(100) In3Zn2 surface in P4/mbm, 14.4 Å film by HSE06 => electronic density of states near the Fermi level (within about 0.2 eV) 0.299 states/eV per atom
(101) AlPo2Tl surface in I4/mcm, 10.7 Å film by HSE06 => calculated direct band gap 1.534 eV
Cd3O7Zn4 in R3m, neutral zinc-site vacancy (site 3 of 4), 42-atom cell by r2SCAN => mean radial shift ⟨Δr⟩ of the defect's first neighbours (negative if inward) 0.475 angstrom, largest atomic shift in the host crystal 0.579 angstrom
Hf2Ni9Sn in P4/mmm, neutral Ni vacancy (site 3 of 4), 48-atom cell, from the pure elements by r2SCAN => defect formation enthalpy ΔHf 1.82 eV
Cs4Mg2SnSi in Amm2 by HSE06 => mass per unit volume 3.320 g/cm3, avg. NN distance rNN 3.317 angstrom, length of lattice vector a 6.853 angstrom, unit-cell parameter b 11.99 angstrom, c 8.854 angstrom, mean Si–neighbor distance (2 nearest neighbors) 2.572 angstrom
Au4Al in I4/m, neutral H interstitial, 25-atom cell, Au-rich by LDA (remark: doubtful: it includes the strain energy of another functional's geometry) => defect formation enthalpy ΔHf 0.49 eV
(101) ScTe2Y2 surface in P4/mbm, 12.4 Å film by r2SCAN => electronic density of states near the Fermi level (within about 0.2 eV) 0.932 states/eV per atom
Co3GaAl2 in P4/mmm, Hg substituting for Ga, 1 in 4 by r2SCAN => electronic density of states near the Fermi level (within about 0.4 eV) 0.459 states/eV per atom
In5AlP3As3 in P1, Si substituting for P (site 3 of 3), 1 in 6 by LDA (remark: doubtful: it includes the strain energy of another functional's geometry) => substitution energy 1.70 eV
triclinic La2O9W2, substitutional cadmium on the lanthanum site (site 2 of 2), 1 in 4 by r2SCAN => length of lattice vector a 6.993 angstrom, unit-cell parameter b 7.281 angstrom, c 7.315 angstrom, average distance from the dopant site to its 9 nearest neighbors 2.610 angstrom, atomic volume change ΔΩ/Ω0 -0.549 %
(0001) Co3Ni3Pt surface in P63/m, 6.1 Å film by PBEsol+DMFT => largest persistent d-electron local moment in the paramagnet 1.551 μ_B, max. d-shell μ_inst 1.865 μ_B, quasiparticle mass enhancement 1/Z 3.961
CoNiSi3Zr3 in Amm2 by r2SCAN => length of lattice vector a 12.92 angstrom, unit-cell parameter b 3.833 angstrom, c 10.01 angstrom
C15 Co2Ti, substitutional gallium on the cobalt site, 6.25% Ga by r2SCAN => electronic density of states near the Fermi level (within about 0.4 eV) 1.305 states/eV per atom
Rh2W in I41/amd by PBEsol => electronic density of states near the Fermi level (within about 0.4 eV) 0.781 states/eV per atom, Voigt–Reuss–Hill shear modulus 170.5 GPa, isotropic Young's modulus in the Voigt–Reuss–Hill (VRH) scheme 433.4 GPa, elastic tensor component C11 483.6 GPa, elastic tensor component C12 226.1 GPa, elastic tensor component C13 233.6 GPa
Mo4SSe3Te4 in P1, neutral molybdenum-site vacancy (next to 2 S, 2 Se and 2 Te), 24-atom cell, from the pure elements by HSE06 (remark: doubtful: it includes the strain energy of another functional's geometry) => defect formation enthalpy ΔHf 4.71 eV
Ca3Li4N6Si2 in C2/m, neutral interstitial nitrogen, 30-atom cell by LDA => net spin magnetisation per cell 1 μ_B, largest single-site spin moment (m_max) 0.264 μ_B
HgPb2Se2SnTe2 in P2/m by PET-MAD-S 1.6 (machine-learned potential) => Debye characteristic temperature from elastic data 161.8 K
ordered SnSe1.5Te0.5 in Pm, freestanding sheet, 1 layer by rev-vdW-DF2 (remark: doubtful: the gap is so narrow that the bands may be crossed or inverted) => calculated direct band gap 0.124 eV
paramontroseite O2V, substitutional rhodium on the vanadium site, 1 in 8 by vdW-DF-cx => electronic density of states near the Fermi level (within about 0.4 eV) 0.479 states/eV per atom, spin polarisation of the electronic states near the Fermi level 69.67 %, net spin magnetisation per cell 5.805 μ_B, largest single-site spin moment (m_max) 1.103 μ_B
Pt2PdAu9 in P4/mmm, neutral Pt vacancy, 24-atom cell, from the pure elements by r2SCAN => defect formation enthalpy ΔHf 0.20 eV
Co2MoTi3 in P4/mmm by LDA => electronic density of states near the Fermi level (within about 0.4 eV) 0.960 states/eV per atom
AsNi2PYb in Fmm2 by HISS => electronic density of states near the Fermi level (within about 0.4 eV) 0.313 states/eV per atom, YbNi2P2–YbNi2As2 mixing energy (I4/mmm endmembers as reference) 11.35 meV/atom
V3Au2 in I4/mmm, neutral Au vacancy, 25-atom cell, Au-rich by PET-OMat-S (machine-learned potential) => defect formation enthalpy ΔHf 1.30 eV
Ag3InSn2 in Cmcm by PBEsol => electronic density of states near the Fermi level (within about 0.4 eV) 0.332 states/eV per atom